DFT results

According to rVV10, a free-standing 2D crystal of FeOCl (space group Pmmn, orthorhombic) (3-layer slab) (remark: not the ground state) has a magnetization M of 1.34 μB/atom.

At the DFT (PBEsol) level, hcp Zn (remark: doubtful: the pseudopotential, basis or grid may have caused an error) shows a bulk modulus K of 126 GPa. Measurements on it find a bulk modulus of 59.8 GPa (hcp).

At the r2SCAN meta-GGA level, the (100) surface of PdPt (space group P4/nmm) (6.9 Å film) shows a vacuum work function of 4.83 eV.

At the HSE06@PBE level, a sheet of WSeTe (space group P-3m1) (1 layer) (remark: doubtful) shows an electron affinity (EA) of 3.58 eV.

According to DFT-LDA, Sc2GaN3(001) surface (space group I4/mmm, tetragonal) (slab thickness = 13.2 Å) has an electron affinity (EA) of 3.69 eV.

According to DFT (PBEsol), the (100) surface of epsilon-Cu3Sn (space group Pmmn) (6.4 Å film) has a nearest-neighbor distance averaged over all atoms of 2.610 Å, a film thickness measured between the outermost atomic centers of 4.769 Å and a shortest interatomic distance of 2.528 Å.

According to PET-OMAD-S (machine-learned potential), the (001) surface of HfSe2 (space group P21/c) (13.2 Å film) has an E_surf of 0.69 J m-2.

According to DFT (PBE), a neutral Si-on-Ge antisite in Mg2GeSiN4 (space group Pc) (32-atom cell, from the pure elements) (remark: doubtful: it includes the strain energy of another functional's geometry) has a formation enthalpy of -2.87 eV.

At the HSE06@PBE level, a gallium-on-aluminum substitution (GaAl) (site 3 of 4) in InAl2N3 (space group P3m1, trigonal) (1 in every 12 substituted) shows a calculated largest gap near EF of 1.612 eV and a calculated gap between the highest occupied and lowest unoccupied levels of 1.612 eV.

At the DFT (PBEsol) level, Al3P2As(010) surface (space group Imm2, orthorhombic) (slab thickness = 5.9 Å) shows an ionization energy of 5.36 eV.

According to DFT (PBEsol), BiTaO4 (space group I4_1/amd, tetragonal) has a cell parameter a of 7.449 Å, a length of lattice vector c of 6.758 Å, a density of 8.040 g/cc, a nearest-neighbor distance averaged over all atoms of 1.938 Å and a shortest interatomic distance of 1.853 Å. Measurements on BiTaO4 (phase not stated) find a density of 9.149 g/cm³ (from XRD lattice parameters).

At the DFT (PBE) level, a free-standing 2D crystal of ordered Hf0.5Ti0.5SSe (space group Pm, monoclinic) (2-layer slab) shows a vacuum work function of 5.50 eV.